Compound	Symmetry	Case	Method	Result
magnesium orthosilicate	Fd$\bar{3}$m, cubic	temperature: 300, bands: hse06, carriers: electrons, doping: 19	AMSET (r2SCAN's bands fitted to HSE06's, with spin-orbit coupling)	Seebeck coefficient calculated with AMSET at 300 K and an electron concentration of 10¹⁹ cm⁻³ -160 uV/K; n-type PF_max at 300 K calculated with AMSET 3.9 μW/(cm K²); maximum n-type thermoelectric figure of merit at 300 K for an assumed κ$_L$ 0.11
potassium tantalate	Pm$\bar{3}$m, cubic	temperature: 300, carriers: electrons, doping: 19	AMSET in r2SCAN with spin-orbit coupling	Seebeck coefficient calculated with AMSET at 300 K and an electron concentration of 10¹⁹ cm⁻³ -207 uV/K
cadmium orthosilicate	Fddd, orthorhombic	temperature: 300, carriers: electrons, doping: 19	AMSET in r2SCAN with spin-orbit coupling	Seebeck coefficient calculated with AMSET at 300 K and an electron concentration of 10¹⁹ cm⁻³ -143 uV/K
NbS2Cl2	C2/m	temperature: 300, bands: hse06, carriers: electrons, doping: 19	AMSET (r2SCAN's bands fitted to HSE06's, with spin-orbit coupling)	Seebeck coefficient calculated with AMSET at 300 K and an electron concentration of 10¹⁹ cm⁻³ -511 uV/K; n-type PF_max at 300 K calculated with AMSET 20.8 μW/(cm K²); maximum n-type thermoelectric figure of merit at 300 K for an assumed κ$_L$ 0.48
InSi2SCl	P3m1	temperature: 300, bands: hse06, carriers: electrons, doping: 19	AMSET (r2SCAN's bands fitted to HSE06's, with spin-orbit coupling)	Seebeck coefficient calculated with AMSET at 300 K and an electron concentration of 10¹⁹ cm⁻³ -167 uV/K; n-type PF_max at 300 K calculated with AMSET 7.5 μW/(cm K²); maximum n-type thermoelectric figure of merit at 300 K for an assumed κ$_L$ 0.19
2H-lead iodide	-	temperature: 300, bands: hse06, carriers: electrons, doping: 19	AMSET (r2SCAN's bands fitted to HSE06's, with spin-orbit coupling)	Seebeck coefficient calculated with AMSET at 300 K and an electron concentration of 10¹⁹ cm⁻³ -195 uV/K; n-type PF_max at 300 K calculated with AMSET 4.5 μW/(cm K²); maximum n-type thermoelectric figure of merit at 300 K for an assumed κ$_L$ 0.12